Calculated properties

| formula | symmetry | system | theory | remark | E_surf [J/m2] |
|---|---|---|---|---|---|
| tetragonal Be2GeSiAs4 | I-4, tetragonal | (102) face | r²SCAN | - | 1.0 |
| rhombohedral KZn2(BO3)F2 | R32, rhombohedral | (0001) face, differently terminated | r²SCAN | may be polar | 1.1 |
| Sc6Se5S | C2/m | (131) surface | r²SCAN | - | 0.6 |
| monoclinic Ca6Bi3O | Cc, monoclinic | (22-1) face | r2SCAN+rVV10 | - | 0.6 |
| CaNiIn4 | Cmcm | (010) surface, no spin | r2SCAN+rVV10 | - | 1.0 |
| monoclinic Sr2CaWO6 | P2_1/c, monoclinic | (100) face | r2SCAN+rVV10 | - | 1.4 |
| hexagonal Dy2NiAs2 | P6_3/mmc, hexagonal | (10-12) face, spin polarisation off | r²SCAN | - | 1.3 |
| tetragonal Nb8Ru | I4/mmm, tetragonal | (631) face | r²SCAN | - | 2.7 |